Compound & Space group & Theory & Remark & E_f [eV per atom] \\
\hline
monoclinic La1 Nb1 O4 & C2/m, No. 12 & LDA & doubtful: it includes the strain energy of another functional's geometry & -3.4 \\
cubic Au1 Cl1 Na2 & Fm-3m, No. 225 & r2SCAN & - & -1.0 \\
tetragonal Ag3 Ba2 Li1 Y2 & I4mm, No. 107 & SevenNet-l3i5 (machine-learned potential) & - & -0.2 \\
monoclinic Hf1 Mg3 Zr5 & Cm, No. 8 & PET-OMAD-S (machine-learned potential) & - & 0.1 \\
rhombohedral Ca1 Li2 Na2 P2 & R-3m, No. 166 & WC & - & -0.7 \\
trigonal Ge6 S1 Se4 Te1 & P3m1, No. 156 & PBEsol & - & -0.2 \\
tetragonal Pd2 W1 & I4/mmm, No. 139 & r2SCAN & - & 0.1 \\
cubic Ag4 Mg1 Sc1 & F-43m, No. 216 & PBEsol & - & -0.2 \\
AlSbO4 & P21 & PBEsol & - & -1.9 \\
tetragonal Al6 N8 Sn1 Zn1 & P-42m, No. 111 & r2SCAN & - & -1.2 \\
rhombohedral Ni4 O8 Sr1 & R-3m, No. 166 & r²SCAN+rVV10 & - & -1.4 \\
rhombohedral Al4 As7 N1 Sb4 & R3m, No. 160 & PBEsol & - & 0.0 \\